First-principles data

Q: What does r2SCAN give for Ra2PoO4 (I4/mmm)?
A: The distance to the convex hull is 0.0 meV per atom, the energy of cohesion is 4.46 eV atom⁻¹, the D_calc is 8.75 g/cm³ and the heat of formation with spin-orbit effects included is -2.017 eV atom⁻¹.